DFT results

Within RPA on RPBE's orbitals, for r²SCAN's lowest face, alpha-NaAlO2 is found to have a surface energy by the RPA of 0.85 J/m².

Within RPA on RPBE's orbitals, for r²SCAN's lowest face, SrRu2Ga2C (P4/mmm, No. 123) is found to have a surface energy by the RPA of 1.36 J/m².

BaNi2Zn (Pmma, No. 51) was studied in RPA on RPBE's orbitals, for r²SCAN's lowest face, where its surface energy by the RPA equals 0.43 J/m².

Ca2CuGe (Amm2, No. 38) was studied in RPA on RPBE's orbitals, for r²SCAN's lowest face, where its surface energy by the RPA equals 0.65 J/m².